1. HfZr2NbO8 [P-4m2, #115]: optB88-vdW (remark: doubtful) density of states N(E) averaged over approximately EF ± 0.4 eV 0.253 states/eV per atom
2. W3MoS4Te4 [Pm, #6], [010] axis strained uniaxially by +3%: DFT-LDA density of states N(E) averaged over approximately EF ± 0.4 eV 0.321 states/eV per atom, total energy per atom referenced to zero strain 8.823 meV/atom, axial stress under uniaxial loading (tensile positive) 4.109 GPa
3. NbTi5O12 [C2/m, #12], (001) in-plane biaxial strain of -2.4%: GFN1-xTB (tight binding) (remark: doubtful: the average over energy may be far from the value at the Fermi level itself, and can even change the other way) density of states N(E) averaged over approximately EF ± 0.4 eV 0.302 states/eV per atom
4. Mo6PbS8 [R-3], +3% biaxial strain in the (0001) plane: MS2 (remark: doubtful) density of states N(E) averaged over approximately EF ± 0.4 eV 0.505 states/eV per atom
5. CuGaSe2 [Pmn21]: DFT (PBE) density of states N(E) averaged over approximately EF ± 0.4 eV 0.115 states/eV per atom, ΔE vs. I-42d order 57.44 meV/atom
6. W2MoReS8 [Imm2, #44], [100] axis strained uniaxially by -3.6%: PBE+D3(BJ) density of states N(E) averaged over approximately EF ± 0.4 eV 0.204 states/eV per atom, total energy per atom referenced to zero strain 15.31 meV/atom, axial stress under uniaxial loading (tensile positive) -8.401 GPa
7. MoB2 (molybdenum diboride) [P63/mmc, #194], pressure: 8 GPa: DFT (PBE) density of states N(E) averaged over approximately EF ± 0.4 eV 0.284 states/eV per atom
8. Hf4CN2 [Cmme], at 10 GPa: DFT (PBE) density of states N(E) averaged over approximately EF ± 0.4 eV 0.466 states/eV per atom
9. L10 IrMn [P4/mmm, #123]: SCAN density of states N(E) averaged over approximately EF ± 0.4 eV 1.044 states/eV per atom, largest on-site spin moment 3.153 μ_B
10. Fe3Co2Ni7 [P-4m2], -1.2% biaxial strain in the (001) plane: DFT (PBEsol) density of states N(E) averaged over approximately EF ± 0.4 eV 0.819 states/eV per atom, spin polarisation near the Fermi level -51.15 %, largest on-site spin moment 2.747 μ_B, total energy per atom referenced to zero strain 2.869 meV/atom, ⟨σ∥⟩ (tension positive) -3.551 GPa
11. YNi2Al3 [P6/mmm, #191], (11-20) in-plane biaxial strain of -1.5%: DFT (PBEsol) (remark: doubtful: the average over energy may be far from the value at the Fermi level itself, and can even change the other way) density of states N(E) averaged over approximately EF ± 0.4 eV 0.480 states/eV per atom
12. SrLaC12 [P4/mmm]: optB88-vdW density of states N(E) averaged over approximately EF ± 0.4 eV 0.604 states/eV per atom
13. Ti3Nb3Al2C4 [P3m1, #156]: r2SCAN meta-GGA density of states N(E) averaged over approximately EF ± 0.4 eV 0.312 states/eV per atom
14. W3ReSe8 [P-6m2, #187], uniaxially strained by +1.6% along [11-20], zero transverse strain: PBE+D3(BJ) density of states N(E) averaged over approximately EF ± 0.4 eV 0.241 states/eV per atom, spin polarisation near the Fermi level 22.77 %, largest on-site spin moment 0.416 μ_B, total energy per atom referenced to zero strain 1.958 meV/atom, axial stress under uniaxial loading (tensile positive) 2.056 GPa
15. HfRu2VO8 [P-4m2, #115]: optB88-vdW density of states N(E) averaged over approximately EF ± 0.4 eV 0.689 states/eV per atom
16. Hf2Ti3VN6 [Cm, #8], uniaxially strained by +1.5% along [001], zero transverse strain: DFT (PBE) density of states N(E) averaged over approximately EF ± 0.4 eV 0.406 states/eV per atom